According to rev-vdW-DF2, substitutional V at the W site in freestanding monolayer 2H-WS$_{2}$ under 4% biaxial tensile strain (remark: a lower bound, as the guest's own compounds aren't counted; not checked against measurements) has an E$_{f}$ (q = 0, W-rich, μ_V = μ(bcc V)) of -0.20 eV and an E$_{f}$ (q = 0, S-rich, μ_V = μ(bcc V)) of -2.55 eV.